Calculated properties

Compound	Space group	Case	Functional	Remark	Result
InAlPSb	P4̄m2, tetragonal	-	PBEsol	-	formation enthalpy -0.2 eV atom⁻¹
Nb₄AsP₃	C2, monoclinic	-	PET-OMat-S (machine-learned potential)	-	shear modulus (VRH average) 99.92 GPa; Hill Young's modulus EH 252.5 GPa
PbTiCSn	Pmm2	at 2 GPa	PBE+D3(BJ)	-	maximum first-shell bond length around tin 2.138 Å; relative volume change -2.744 %
In₂Ga₂SSe₃	P3m1, trigonal	+2.4% equibiaxial strain in (0001)	vdW-DF	-	atomic volume 31 Å³/atom
Mg₃SnSe₂Te₂	Pmmm, orthorhombic	-	PBE	doubtful	density of states N(E) averaged over approximately EF ± 0.2 eV 0.089 states/eV per atom
CoAg	P6₃/mmc, hexagonal	-	EAM (force field)	-	shear modulus (VRH average) 49.56 GPa; Hill Young's modulus EH 133.9 GPa; c11 227.0 GPa; c12 129.3 GPa; c13 100.3 GPa; c33 231.7 GPa
Ga₃P₂As	I4̄m2, tetragonal	with the lattice vectors of In₃P₂As	PBE	-	shear modulus (VRH average) 30.34 GPa; Hill Young's modulus EH 58.06 GPa; c11 59.38 GPa; c12 -5.29 GPa; c13 -0.71 GPa; c33 55.00 GPa
CaSO₄	F4̄3m, cubic	+1% axial strain in the [001] direction	PBE+D3(BJ)	-	calculated Eg 5.0 eV
Sn₃Si₅	C2/c, monoclinic	-	PBEsol	-	electron effective mass 0.24 m₀
HgZnBiI	P3m1, trigonal	-	PBE+D3(BJ)	-	frequency of the lowest Γ-point optical mode (negative values denote imaginary frequencies) 32.99 cm⁻¹
GeS	-	sheet, -2.4% biaxial strain in its plane	PBE	-	calculated direct gap Eg,dir 1.713 eV
BiSbSeTe₂	-	isolated sheet, biaxial in-plane strain ε = +1.5%	PET-OMAD-S (machine-learned potential)	-	E_strain 2.771 meV/atom; mean in-plane stress (σxx + σyy)/2 (negative in compression) 0.946 N/m
Cu₂ClBr	P3m1, trigonal	+0.8% equibiaxial strain in (0001)	PBE	-	electron effective mass 0.17 m₀
HfMoP2	Imm2	-1.6% uniaxial strain along [001]	PBE	-	maximum first-shell bond length around hafnium 2.603 Å; mean ε_trans 0.448 %
CSiO₄	Imm2, orthorhombic	-	TPSS	doubtful	harmonic average of the effective mass of holes over crystal directions 1.549 m₀
NbTaW₂Mo₄	R3̄m, rhombohedral	-	PBE	-	density of states N(E) averaged over approximately EF ± 0.2 eV 0.457 states/eV per atom